First-principles data

Q: What does HSE06 hybrid DFT give for RbTlFe$_{2}$Br$_{8}$ (rubidium thallium iron bromide) (space group No. 2)?
A: The theoretical smallest direct band-gap energy E$_{g}$,dir is 3.01 eV and the theoretical electronic band gap E$_{g}$ with SOC included is 2.92 eV.

Q: What does r2SCAN meta-GGA give for Bi$_{2}$PdO$_{5}$ (bismuth palladium oxide) (space group No. 62)?
A: The effective mass of electrons along the crystallographic b axis is 0.16 m_0, the electron effective mass along the c axis is 11 m_0 and the electron m* (∥ a) is 12 m_0.

Q: What does r2SCAN meta-GGA give for CaPdAs (calcium palladium arsenide) (space group No. 194)?
A: The plasma frequency is 5.01 eV, the RMS Fermi velocity is 5.08 ×10⁵ m/s, the bulk resistivity × electron mean free path is 13.0 ×10⁻¹⁶ Ω m², the lowest plasma frequency ω$_{p}$ is 2.23 eV, the highest plasma frequency ω$_{p}$ in any direction is 5.93 eV and the ρλ product along the best axis is 10.4 ×10⁻¹⁶ Ω m².

Task: estimate the r2SCAN meta-GGA result for CaPt3P (space group I4mm).
Answer: minimum platinum–phosphorus bond distance d$_{min}$ 2.21 Å and minimum calcium–platinum bond distance d$_{min}$ 2.96 Å

Q: What does r2SCAN meta-GGA give for NiY$_{8}$Se$_{4}$S$_{3}$ (space group No. 166)?
A: The interband contribution to ε$_{2}$ at 0.5 eV is 41, the interband contribution to ε$_{2}$ at 0.75 eV is 41, the interband contribution to ε$_{2}$ at 1 eV is 26, the interband contribution to ε$_{2}$ at 1.25 eV is 14, the interband contribution to ε$_{2}$ at 1.5 eV is 8.1 and the interband contribution to ε$_{2}$ at 2 eV is 5.4.

Q: What does r²SCAN+rVV10 shifted to the HSE06 gap give for Tl6In3Br14 (space group P3)?
A: The static refractive index n(0) is 2.14, the optical permittivity ε$_{opt}$ is 4.58, the real refractive index (589 nm) is 2.19, the long-wavelength Δn is 0.008, the birefringence at 589 nm is 0.012 and the E$_{onset}$ (direct absorption, α = 1/μm) is 0.93 eV.

Task: estimate the r²SCAN+rVV10 result for BaLaNi$_{2}$Sb$_{2}$ (barium lanthanum nickel antimonide) (space group No. 164).
Answer: n(Ba 5p) per atom summed over filled states 6.0, normalized first moment of the occupied Ba 5p projected density of states about E$_{F}$ -13.56 eV, n(La 5d) per atom summed over filled states 2.1, n(La 4f) per atom summed over filled states 0.2, normalized first moment of the occupied La 4f projected density of states about E$_{F}$ -1.33 eV and n(Ni 3d) per atom summed over filled states 9.0

Task: estimate the HSE06 hybrid DFT result for Pu$_{3}$PN$_{3}$ (space group No. 148).
Answer: theoretical electronic band gap 0.78 eV

Task: estimate the r2SCAN meta-GGA result for Pb$_{2}$Hg$_{4}$O$_{19}$N$_{6}$ (space group No. 227).
Answer: mean Bader charge on lead atoms 1.57 e, mean Bader charge on mercury atoms 0.67 e, mean Bader charge on nitrogen atoms 0.87 e and mean Bader charge on oxygen atoms -0.58 e

Task: estimate the r2SCAN meta-GGA result for Ca$_{2}$In$_{3}$Ga intermetallic (space group No. 25).
Answer: real part of the dielectric constant at a wavelength of 633 nm -12 and optical dielectric constant (imaginary part, 633 nm) 27

Q: What does r2SCAN meta-GGA give for Sc2CuAg3 (space group P4mm)?
A: The mean Bader charge on scandium atoms is 1.57 e, the mean Bader charge on copper atoms is -0.68 e and the mean Bader charge on silver atoms is -0.82 e.

Q: What does r2SCAN meta-GGA give for RhIn$_{3}$ intermetallic (space group No. 136) (remark: metallic, and in good metals electrons carry most of the heat)?
A: The κ$_{e}$ (Wiedemann–Franz, 300 K) is 10 W/(m K), the bulk/shear modulus ratio is 1.80, the longitudinal acoustic velocity is 4.28 km s⁻¹, the transverse elastic wave velocity v$_{t}$ is 2.42 km s⁻¹, the average speed of sound is 2.69 km s⁻¹, the characteristic Debye temperature Θ is 285 K and the minimum lattice thermal conductivity κ$_{min}$ is 0.64 W/(m K).

Q: What does r2SCAN meta-GGA give for Rb$_{2}$Li$_{3}$GaS$_{4}$ (rubidium lithium gallium sulfide) (space group No. 72)?
A: The conduction-band effective mass is 0.45 m_0.

Q: What does r2SCAN meta-GGA give for Sr2NiZn3 (space group Pmm2)?
A: The 11 component of the elastic stiffness tensor in Voigt notation is 50.8 GPa, the 12 component of the elastic stiffness tensor in Voigt notation is 30.4 GPa, the 13 component of the elastic stiffness tensor in Voigt notation is 29.7 GPa, the 22 component of the elastic stiffness tensor in Voigt notation is 78.7 GPa, the 23 component of the elastic stiffness tensor in Voigt notation is 43.5 GPa and the 33 component of the elastic stiffness tensor in Voigt notation is 75.8 GPa.

Q: What does r2SCAN meta-GGA give for TiCs$_{2}$P$_{4}$O$_{13}$ (space group No. 2)?
A: The electron m* (∥ a) is 3.5 m_0.

Q: What does r2SCAN meta-GGA give for Sc3IrGa5 (space group P-62m)?
A: The nearest-neighbour Ga–Ga distance is 2.57 Å, the minimum iridium–gallium bond distance d$_{min}$ is 2.61 Å and the minimum scandium–iridium bond distance d$_{min}$ is 2.76 Å.